Within PBE, the (010) surface of Ba2Sn (space group Pnma) (11.4 Å film) is found to have an ionization energy of 2.44 eV.